Computed values

We ran r²SCAN+rVV10 on the reaction BuSH → SBu* + H* (by S-H scission, with the H going to the surface's N; BuSH = butanethiol) on pristine TiN(100) (lateral cell area: 1.16 nm²) and found that its length of the new H-N bond in the product is 1.05 Å.
We ran r²SCAN+rVV10 on the reaction MeSH → SMe* + H* (by S-H scission, opening one of the surface's Si-N bonds; MeSH = methanethiol) on amorphous Si3N4 with surface densities of 4.3 NH2 and 4.3 NH per nm² (lateral cell area: 1.16 nm²) (remark: its edge-sharing tetrahedra may be unusually reactive; one patch of a glass that a learned potential made; the slab has a lower form) and found that its length of the new H-N bond in the product is 1.01 Å and its length of the new S-Si bond in the product is 2.17 Å.